Computed values

Task: estimate the r2SCAN+rVV10 result for orthorhombic Cs2FeTiS4 in Fddd.
Answer: calculated E_gap 0.46 eV

Q: What does HSE06 give for monoclinic CaSc2Te4 in P2/m?
A: The calculated E_gap is 0.85 eV.

Task: estimate the HSE06 result for monoclinic Ba2CeCu2Se5 in C2/m.
Answer: calculated E_gap 1.09 eV

Q: What does HSE06 give for trigonal Rb3HgMn2Br9 in P-3m1?
A: The calculated E_gap is 1.89 eV.

Q: What does HSE06 give for AlGeBr5 in Cc?
A: The calculated E_gap is 3.62 eV.

Task: estimate the HSE06 result for hexagonal ordered NbTe1.5Se0.5 in P-6m2.
Answer: calculated E_gap 0.00 eV

Task: estimate the HSE06 result for trigonal Mn3Si2Te6 in P-31c.
Answer: calculated E_gap 1.22 eV

Task: estimate the HSE06 result for monoclinic KNiTc2O8 in C2/m.
Answer: calculated E_gap 0.00 eV

Task: estimate the r2SCAN+U result for CoRhTeO6 in P-31c.
Answer: calculated E_gap 0.00 eV

Q: What does r2SCAN give for monoclinic Pd7ZnBi2As2 in C2/m?
A: The calculated E_gap is 0.00 eV.

Task: estimate the r2SCAN result for cubic CuCo4FeSe8 in F-43m.
Answer: calculated E_gap 0.41 eV

Q: What does r2SCAN give for YSc5Ga6 in Immm?
A: The calculated E_gap is 0.00 eV.

Q: What does HSE06 give for K2Ho2US6 in C2/m (remark: 4f levels left out)?
A: The calculated E_gap is 2.83 eV.

Q: What does HSE06 give for PrNdO2S in P3m1 (remark: 4f levels left out)?
A: The calculated E_gap is 3.93 eV.

Task: estimate the HSE06 result for triclinic MnFeTi2O6 in P1.
Answer: calculated E_gap 2.64 eV

Q: What does HSE06 give for rhombohedral SrHfZr2N4 in R3m?
A: The calculated E_gap is 0.00 eV.

In experiments on Mn2O3 (ζ, perovskite, P-1), the band gap is 0.45 eV (direct).
Task: estimate the HSE06 result for Mn2O3 in Pbca.
Answer: calculated E_gap 1.55 eV

Q: What does r2SCAN+rVV10 give for C10H16N2O9S3 in P-1?
A: The calculated E_gap is 4.08 eV.

As measured, HfO2 (phase not stated) has a band gap of 5.8 eV.
Q: What does GW (G0W0@r2SCAN) give for antipolar orthorhombic HfO2?
A: The calculated E_gap is 6.42 eV.

Task: estimate the r2SCAN+U result for ZnV2O4 in P1.
Answer: calculated E_gap 1.07 eV

Task: estimate the HSE06 result for Li2Sr2AsP in P-6m2.
Answer: calculated E_gap 1.97 eV

Q: What does r2SCAN give for monoclinic Sc2W2C3 in C2/m?
A: The calculated E_gap is 0.00 eV.

Task: estimate the HSE06 result for AgGaMo2O8 in P-3m1.
Answer: calculated E_gap 4.61 eV

Task: estimate the HSE06 result for Fr2GeF6 in P-3m1.
Answer: calculated E_gap 8.20 eV